{"formula": "ordered Sc₀.₆₂₅Ga₀.₃₇₅N", "sg": "Cmm2, no. 35", "xc": "r2SCAN", "hole eff. mass (directional harmonic avg.) [m₀]": 0.478, "energy per atom referenced to the P2/m atomic arrangement [meV atom⁻¹]": -1.527}
{"formula": "silver indium diselenide", "sg": "P4₂/m, no. 84", "xc": "HSE06", "bulk modulus K [GPa]": 5, "measured": "AgInSe2 (chalcopyrite, I-42d): bulk modulus 42 GPa"}
{"formula": "NbCu2Al", "sg": "Fm-3m", "xc": "SOGGA", "ΔHf [eV atom⁻¹]": -0.07}
{"formula": "LaSnSbO6", "sg": "P-31c", "xc": "MACE-MPA-0 (machine-learned potential)", "shear sound speed (polycrystalline) [km/s]": 2.991, "ΘD (elastic) [K]": 407.4}
{"formula": "Hf₃ScP₂ (hafnium scandium phosphide)", "sg": "P4̄m2, no. 115", "xc": "RPA@r²SCAN", "ΔHf [eV atom⁻¹]": -0.84}
{"formula": "C₁₈H₈N₄Te₂", "sg": "C2/m, no. 12", "case": "+2% equibiaxial strain in (001)", "xc": "r²SCAN+D3(BJ)", "density of electronic states g(E) within roughly 0.4 eV on either side of the Fermi level [states/eV per atom]": 0.127, "elastic strain energy [meV atom⁻¹]": 0.796, "average in-plane stress (tensile positive) [GPa]": 0.489}
{"formula": "As₂O₂Te", "sg": "I4/mmm, no. 139", "xc": "HSE12", "theoretical Eg [eV]": 0.00}
{"formula": "intermetallic La₂YMn₄Sn₄", "sg": "Immm, no. 71", "case": "at 6 gigapascals", "xc": "PBEsol+DMFT", "remark": "not the ground state", "largest lasting magnetic moment of any d shell in the paramagnetic regime [μB]": 3.548, "maximum instantaneous local moment of a d shell [μB]": 3.683}
{"formula": "ZrTi3B2", "sg": "P-1", "case": "+1.5% biaxial strain in the (100) plane", "xc": "r2SCAN", "V/N [A^3/atom]": 14.3}
{"formula": "BaCaPH", "sg": "P6₃mc, no. 186", "xc": "PBEsol", "ΔHf [eV atom⁻¹]": -0.90}
{"formula": "ordered NiTe₀.₅Se₁.₅", "sg": "R3̄m, no. 166", "xc": "r²SCAN+D3(BJ)", "density of electronic states g(E) within roughly 0.4 eV on either side of the Fermi level [states/eV per atom]": 0.504}
{"formula": "ordered CdSe₀.₁₂₅Te₀.₈₇₅", "sg": "Pmm2, no. 25", "xc": "LDA", "remark": "doubtful: it includes the strain energy of another functional's geometry", "ΔHf [eV atom⁻¹]": -0.35}